Simulation summary

Crystal	Method	Energy relative to bcc [meV/atom]
face-centered cubic Mo	EAM (force field)	153.9
Pd	GFN1-xTB (tight binding)	-25.09